First-principles data

Formula & Space group & Case & Theory & Result \\
\hline
Sr$_{17}$Ti$_{14}$O$_{45}$ & Amm2, no. 38 & - & r2SCAN+U & volume 13.0 A^3/atom \\
BiCu23GaAs6PS32 & Cm & - & r2SCANh & density 4.58 g cm⁻³ \\
CsAgZrS$_{3}$(10$\bar{1}$) surface & P2$_{1}$/m, no. 11 & - & DFT (r2SCAN) & surface energy per unit area 0.27 J/m^2 \\
Pu$_{4}$MnFe$_{3}$Si$_{4}$ & P$\bar{4}$2m, no. 111 & - & DFT (r2SCAN) & volume 17.8 A^3/atom \\
Ta8Au4N3 & P2/m & - & DFT (r2SCAN) & volume 15.2 A^3/atom \\
In4PbBi3 & I4/mcm & (100) surface & r2SCAN+rVV10 & work function φ 4.01 eV \\
K$_{2}$C$_{2}$O$_{4}$(001) surface & Pbam, no. 55 & - & r2SCAN+rVV10 & surface energy per unit area 0.47 J/m^2 \\
ScVRu$_{2}$(110) surface & P4/mmm, no. 123 & - & DFT (r2SCAN) & work function φ 4.17 eV \\